Computed values

| crystal | space group | case | measured | method | remark | result |
|---|---|---|---|---|---|---|
| InNiSb | F-43m | - | - | r2SCAN+rVV10 | - | DOS near E_F (about ±0.2 eV) 0.332 states/eV per atom; Fermi-surface average of v_F 7.600 10⁵ m/s |
| Au2Cu3In | P-6m2 | - | - | r2SCAN+SOC | - | DOS near E_F (about ±0.2 eV) 0.273 states/eV per atom |
| HfNb2CN2 | I4mm | - | - | optPBE-vdW | - | DOS near E_F (about ±0.2 eV) 0.313 states/eV per atom |
| Nb2Pd2LiAg | Amm2 | in the Zr2Pd2LiAg lattice | - | LDA (VWN) | - | DOS near E_F (about ±0.2 eV) 0.854 states/eV per atom |
| TaAl3 | Pm-3m | - | - | HSE06 | doubtful: the k-mesh, or the interpolation on it, may be too coarse | DOS near E_F (about ±0.2 eV) 0.476 states/eV per atom; Fermi-surface average of v_F 6.176 10⁵ m/s |
| VNi2Ag | P4/mmm | - | - | HSE06 | - | DOS near E_F (about ±0.2 eV) 0.575 states/eV per atom |
| Mg4IrPdIn2 | P-6m2 | in the Mg4IrNiIn2 lattice | - | LDA | - | DOS near E_F (about ±0.2 eV) 0.484 states/eV per atom |
| RuNi | Pmmn | - | - | AM05 | - | DOS near E_F (about ±0.2 eV) 1.071 states/eV per atom; Fermi-surface average of v_F 3.448 10⁵ m/s |
| Ag2Rh5 | I4/mmm | +3% uniaxial strain along [001], other dimensions held | - | r2SCAN-L | - | DOS near E_F (about ±0.2 eV) 1.212 states/eV per atom |
| BaNi2P2 | I4/mmm | +1.2% (001) biaxial strain | - | vdW-DF3-opt1 | - | DOS near E_F (about ±0.2 eV) 0.718 states/eV per atom; E_strain 1.317 meV/atom; average in-plane stress (tensile positive) 1.293 GPa |
| Heusler Co2MnGa | Fm-3m | - | ordered moment = 3 μB (L21, for Mn) | r2SCAN+SOC | - | DOS near E_F (about ±0.2 eV) 0.672 states/eV per atom; largest on-site spin moment 3.038 Bohr magnetons; largest magnitude of the atomic orbital moment μ_L 0.012 Bohr magnetons |
| SnSiGe2 | P3m1 | +3% biaxial strain in the (0001) plane | - | PBEsol | - | DOS near E_F (about ±0.2 eV) 0.087 states/eV per atom; E_strain 18.69 meV/atom; average in-plane stress (tensile positive) 3.968 GPa |